* gas-phase dissociative ionization e⁻ + YEtCl2 → YEtCl + Cl⁺ + 2 e⁻: CCSD(T)//ωB97X-D3(BJ) (remark: not checked against measurements) thermochemical onset at 0 K 18.44 eV
* diamond cubic Si, N-Sn pair (N$_\text{Si}$–Sn$_\text{Si}$), charge 0, spin 1/2, about C3v symmetry, nucleus: Sn with 3 Si at 2.54 Å and 1 N at 2.84 Å, part of the defect and with the most spin: PBEsol on HSE06 geometries Voronoi atomic spin population ρ 0.265 electrons
* gaseous W(PF3)2, name: bis(trifluorophosphine)tungsten: ωB97X-D3(BJ) central atom–ligand distance d(W–P) 2.208 Å, θ_P-W-P 79 deg
* amorphous HfO$_{2}$ film surface with an areal OH density of 6.7/nm², reaction [C4H12NSi]* + Ru(tmm)(CO)3 → [C4H12NSi]Ru(tmm)(CO)2* + CO (Ru(tmm)(CO)3 = tricarbonyl(trimethylenemethane)ruthenium) at a full inhibitor layer of bis(dimethylamino)dimethylsilane (bound by SiMe2(NMe2)2 + H* → SiC4H12N* + C2H7N; 1.7 per nm²), in-plane cell area 1.19 nm²: r2SCAN+rVV10 (remark: an unconfirmed saddle; one patch of a glass that a learned potential made) net Bader charge of the reacting N atom at the TS -1.46 e, net Bader charge of the reacting Ru atom at the TS 0.86 e, net Bader charge of the reacting C atom at the TS 1.14 e
* breakdown of Zn(C$_{2}$H$_{5}$)$_{2}$F already adsorbed on tungsten (110) into Zn(C$_{2}$H$_{5}$)F* and C$_{2}$H$_{5}$*: harmonic transition-state theory on optB88-vdW//rev-vdW-DF2 (remark: the same calculation in rev-vdW-DF2 missed its lab check on barriers; an adsorbate has partly split) lg(k$_{fwd}$/s⁻¹) at 200 °C 12.7, lg(k$_{fwd}$/s⁻¹) at 300 °C 12.8, lg(k$_{fwd}$/s⁻¹) at 400 °C 12.9, log10 of the backward rate constant in site⁻¹ s⁻¹ at 300 °C and unit coverages 6.3
* reaction of NbI$_{5}$ with HCl to form NbClI$_{4}$ and HI in the gas phase: transition-state theory with Eckart tunneling on ωB97M-V//ωB97X-D3(BJ) (remark: this method missed its lab check on rates) common logarithm of the high-pressure limiting rate coefficient in cm³ molecule⁻¹ s⁻¹ at 100 °C -17.2, common logarithm of the high-pressure limiting rate coefficient in cm³ molecule⁻¹ s⁻¹ at 200 °C -16.4, common logarithm of the high-pressure limiting rate coefficient in cm³ molecule⁻¹ s⁻¹ at 300 °C -15.8, common logarithm of the high-pressure limiting rate coefficient in cm³ molecule⁻¹ s⁻¹ at 400 °C -15.4
* the gas-phase reaction MgH2 + NH3 → MgH(NH2) + H2: ωB97M-V//PBE0-D3(BJ) (remark: not checked against measurements; the barrier from the reactants' complex may be much higher) one-step activation enthalpy at 298 K relative to the separated reactants 14.4 kJ/mol, apparent Gibbs free energy barrier of the single step at 298 K and 1 bar, relative to infinitely separated reactants 49 kJ/mol, apparent Gibbs free energy barrier of the single step at 500 K and 1 bar, relative to infinitely separated reactants 73 kJ/mol, apparent Gibbs free energy barrier of the single step at 700 K and 1 bar, relative to infinitely separated reactants 97 kJ/mol
* (110) silicon with a SiO$_{2}$ overlayer, Si dangling bond (backed by three Si, a centre of the Pb family) near the interface, 0.9 Å into the Si from interface 1, total charge 0, reaction: Si• + HF → Si-F + H: LC-ωPBE (remark: one path at one site in one model; the released atom ends up bonded, not free; not checked against measurements) forward reaction barrier 1.21 eV, E$_{a}$,rev 1.29 eV, energy of reaction (final minus initial state) -0.08 eV
* P21/c-phase HfO$_{2}$ doped with tin (3.12% of cations) and containing uncompensated oxygen vacancies (3.12% of oxygen sites), cell and ions relaxed to zero stress, single Hf$_{31}$SnO$_{62}$ SQS cell: HSE06 (remark: not checked against measurements) smallest pseudocubic lattice constant 5.125 Å, b$_{pc}$ (a$_{pc}$ ≤ b$_{pc}$ ≤ c$_{pc}$) 5.158 Å, maximum pseudocubic lattice parameter 5.316 Å
* ZB GaAs, P atom occupying a Ga lattice site, net spin moment: 0 μB for charge +2, 1 μB for charge +1: HSE06 mass-weighted structural difference ΔQ = (Σ m$_{i}$ ΔR_i²)^½ between charge states +2 and +1 2.10 amu^½ Å, maximum atomic displacement between charge states +2 and +1 0.10 Å
* free-standing hexagonal BN monolayer with one N atom replaced by Al: r2SCAN+rVV10 + spin-orbit coupling (remark: the same atoms are lower as another defect; such values missed their lab check) transition level ε(+/0) measured from the VBM 0.97 eV, charge-state transition energy E(+1/0) on the absolute vacuum scale -5.07 eV, transition level ε(0/-) measured from the VBM 3.77 eV, charge-state transition energy E(0/-1) on the absolute vacuum scale -2.27 eV
* a Ge dangling bond (backed by three Ge) with added OH near the interface of Al2O3 on Ge(001), 0.5 Å into the Ge from interface 2, the lower (001) face of Ge against Al2O3: r²SCAN (remark: one site in one model; the site was built around H, so may be tight; a lower structure may be missing; not checked against measurements) E$_{b}$ (positive if bound) relative to an isolated OH radical at fixed charge 0 3.69 eV, binding energy (positive if bound) relative to a free OH radical (Fermi level at the VBM of Ge) 3.57 eV, binding energy (positive if bound) relative to a free OH radical (Fermi level at mid-gap of Ge) 3.43 eV, binding energy (positive if bound) relative to a free OH radical (Fermi level at the CBM of Ge) 3.30 eV
* Au (Fm-3m), carbon interstitial at an intrinsic-type stacking fault with (111) fault plane: RPBE on rescaled r2SCAN geometries (VASP) (remark: not checked against measurements) E$_{seg}$ at the most favorable fault site, negative for attraction to the fault -0.161 eV
* a-In-Zn-O (In:Zn = 2:1) containing an H_i defect, structure 5, 168 atoms per cell, E$_{F}$ = E$_{C}$, μ = ½E(H$_{2}$): r²SCAN (remark: a learned potential made the glass; the activation energy is too high, to judge by measurements) ΔE$_{f}$(min) + ΔE$_{m}$(long-range) for charge state +1 -0.37 eV
* gaseous Ti(O)H, name: hydridooxotitanium: ωB97M-V//ωB97X-D3(BJ) (remark: not checked against measurements) adiabatic ionization potential 7.76 eV, E(neutral) − E(anion) with both at the neutral equilibrium geometry 0.97 eV, EA (adiabatic) 1.05 eV, first VDE of the corresponding monoanion 1.10 eV
* Te-doped t-HfO$_{2}$ (P42/nmc, 6.25% Te on cation sites), cell and ions relaxed to zero stress, single Hf$_{30}$Te$_{2}$O$_{64}$ SQS cell: r2SCAN+rVV10 (remark: not checked against measurements; the tetragonal cell is distorted, and is tetragonal only on average) ⟨ε$_{∞}$⟩ 4.85
* ZrO$_{2}$ in the tetragonal P42/nmc structure with Er replacing 12.5% of the cations, charge-balanced by vacancies on 3.12% of the O sites, cell and ions relaxed to zero stress, single Zr$_{28}$Er$_{4}$O$_{62}$ SQS cell: HSE06 on r2SCAN+rVV10 geometries (remark: not checked against measurements; 4f levels left out) calculated band-gap energy (counting any defect levels) 5.55 eV
* bare Mo(110), C atom (in C5H4; bonded to H and 2 C, and to Mo of the surface; one of 2 alike) of the adsorbed product of the step C5H5* → C5H4* + H* (earlier: Cp is adsorbed alone), coverage 0.89 per nm²: r2SCAN+rVV10 (remark: the product may have lower forms) C-H bond distance 1.08 Å, shortest C–C bond length 1.42 Å, max. C-C bond distance 1.44 Å, C–Mo(surf) bond length 2.31 Å, Δz above the uppermost heavy atom of the adsorbate-free surface 2.5 Å
* amorphous Si$_{3}$N$_{4}$ with 4.3×10¹⁴ cm⁻² NH$_{2}$ and 4.3×10¹⁴ cm⁻² NH, reaction C5HF6O2* + H2 → Hhfac + H* at a full inhibitor layer of hexafluoroacetylacetone (enol) (bound by Hhfac + NH2* → C5HO2F6* + NH3; 1.7 per nm²), in-plane cell area 1.16 nm²: r2SCAN+rVV10 (remark: its edge-sharing tetrahedra may be unusually reactive; one patch of a glass that a learned potential made; the slab has a lower form) r(H–Si) for the bond formed, product structure 1.47 Å
* dissociation of adsorbed CHOH into COH* and H* on Al-terminated θ-CuAl$_{2}$(001): rev-vdW-DF2 (remark: this method missed its lab check) activation energy (E$_{a}$) relative to the adsorbed reactant state 1.76 eV
* aqueous cleavage of the Si-O bond of Si(CH3)3-OSi(OH)3 (a cluster model of a silylated oxide or low-k film) by water (helped by H2PO4⁻), 3 extra explicit H2O, [etchant] = 1 M, direct route, no adduct: PBE0-D3(BJ)/SMD//B3LYP-D4 (remark: this method missed its lab check; the change with temperature is unreliable) log₁₀(k$_{TST}$/s⁻¹) per bond (80 °C, [etchant] = 1 M) -4.6, log₁₀(k$_{TST}$/s⁻¹) per bond (160 °C, [etchant] = 1 M) -3.3
* SiH$_{3}$ on a distorted clean cubic TaN(100) surface, molecularly adsorbed at 0.65 per nm²: RPBE (remark: the thin slab distorts; the surface is metastable, as it has a lower form; at best metastable, as a reacted form is lower in r2SCAN+rVV10) shortest bond length between an Si atom of the adsorbate and an Ta atom of the surface 2.63 Å
* m-HfO$_{2}$ (space group P21/c) with substitutional Al at 6.25% and Si at 3.12% of cation sites plus charge-compensating vacancies at 1.56% of O sites, cell and ions relaxed to zero stress, single Hf$_{29}$Al$_{2}$SiO$_{63}$ SQS cell: r2SCAN+rVV10 one third of the trace of the static dielectric tensor at fixed strain 16.9, lowest principal static dielectric constant at constant strain 14.3, ε$_{2}$^S (static, ε$_{1}$^S ≤ ε$_{2}$^S ≤ ε$_{3}$^S, principal values) 17.2, highest principal component of the static clamped-strain permittivity 19.3
* CH$_{3}$CH$_{2}$CH(ads) → CH$_{3}$CH$_{2}$C(ads) + H(ads) on the Ru(10-15) surface: harmonic transition-state theory on r2SCAN+rVV10//rev-vdW-DF2 (remark: the same calculation in rev-vdW-DF2 missed its lab check on barriers) lg(k$_{fwd}$/s⁻¹) at 200 °C 12.5, lg(k$_{fwd}$/s⁻¹) at 300 °C 12.6, lg(k$_{fwd}$/s⁻¹) at 400 °C 12.7, log10 of the backward rate constant in site⁻¹ s⁻¹ at 300 °C and unit coverages 5.1
* methylated amorphous SiO$_{2}$ as a model for SiOCH, with 2.8 Si–CH$_{3}$ nm⁻² and 1.4 OH nm⁻², reaction C-H* + RuO4 → C-(RuO4·H)* at a full inhibitor layer of pivalic acid (bound by tBuCOOH + OH* → C5H9O2* + H2O; 0.7 per nm²), at a gas pressure of 10 Pa, in a 1.45 nm² simulation cell: transition-state theory on ωB97M-V//r2SCAN+rVV10 (remark: not checked against measurements; one patch of a glass that a learned potential made; the slab may have a lower form; with estimated vibrations) log k (base 10, k in s⁻¹) for the surface reaction from the adsorbed state at 250 °C -1.8
* gas-phase reaction P(iPr)3 → PH(iPr)2 + propene: PBE0-D3(BJ) (remark: not checked against measurements) ΔH$_{rxn}$ at 298 K 98.5 kJ/mol, reaction entropy at a temperature of 298 K and a pressure of 1 bar 190 J/(mol K)
* In-Zn-O in the amorphous phase (In:Zn at. ratio 1:2), O atom (bonded to 4 Zn; 3.15 Å from the defect) at an O vacancy (charge +2; the missing O was bonded to 1 In and 3 Zn; nearest metals In at 2.3 Å, Zn at 2.4 Å, Zn at 2.5 Å, Zn at 2.7 Å and Zn at 3.3 Å): r²SCAN (remark: not checked against measurements; a learned potential made the glass; without the cell's charged background, about 0.2 eV higher per unit of positive charge; with the core hole its sign may differ) O 1s BE shift (initial state only) vs. mean O BE of the defect-free film 0.46 eV, initial-state O 1s core-level binding energy shift relative to the same atom in the defect-free structure 0.15 eV
* AlN (P6$_{3}$mc), indium on the aluminum sublattice at a threading edge dislocation with b = 1/3⟨11-20⟩, Burgers vector 1/3⟨11-20⟩, line along [0001], glide plane (1-100), core structure: 4 ring, one defect per 10.0 Å of line: HSE06 on r2SCAN geometries (remark: not checked against measurements) ground-state charge of the core-segregated defect with E$_{F}$ at the middle of the band gap 0.00 e, stable q (bulk site, E$_{F}$ − E$_{V}$ = E$_{g}$/2) 0.00 e
* the reaction (Cp)* → cyclo[CCHCHCHCH]* + H* on Al-terminated Al3Ta(110): harmonic transition-state theory on RPBE//rev-vdW-DF2 lg(k$_{fwd}$/s⁻¹) at 200 °C -4.3, lg(k$_{fwd}$/s⁻¹) at 300 °C -1.4, lg(k$_{fwd}$/s⁻¹) at 400 °C 0.7, log10 of the backward rate constant in site⁻¹ s⁻¹ at 300 °C and unit coverages 5.8
* PdBi (P6$_{3}$/mmc): r2SCAN + Boltzmann transport with electron-phonon scattering (remark: this method missed its lab check on Hall coefficients for a constant mean free path) ordinary R$_{H}$ at 295 K (H ∥ a, low-field limit, negative if electron-like) -1.21 ×10⁻¹⁰ m³/C, initial slope dρ_H/dB of the ordinary Hall resistivity at 295 K for B ∥ c (negative if electron-like) -1.83 ×10⁻¹⁰ m³/C, low-field ordinary Hall constant at 295 K, averaged over field directions (positive if hole-like) -1.42 ×10⁻¹⁰ m³/C, phonon-limited Hall mobility at 295 K from direction-averaged transport coefficients 13 cm² V⁻¹ s⁻¹
* amorphous InGaZnO4 (cooled at 3 K/ps), O atom (bonded to 1 In, 1 Ga and 1 Zn; to 1 In, 1 Ga and 2 Zn without the defect; 2.96 Å from the defect) at interstitial H (charge -1; as H on metal; nearest metals Zn at 1.7 Å, In at 2.0 Å, Ga at 2.4 Å, Zn at 3.0 Å and Ga at 3.1 Å): r²SCAN (remark: such values missed their lab check; a learned potential made the glass; usually not the lowest form at this charge) ¹⁷O quadrupole coupling C_Q (eQV_zz/h) 3.43 MHz, EFG asymmetry parameter η 0.43
* sapphire (Al$_{2}$O$_{3}$), Cl-O pair (Cl$_\text{O}$–O$_\text{i}$), charge +1, C1 symmetry, local vibrational mode: the only one, mainly a stretch of O-O: RPBE at r2SCAN's lattice (remark: its lab check passed, but had no case like this; the structure may be metastable in r2SCAN) harmonic wavenumber 1102 cm^-1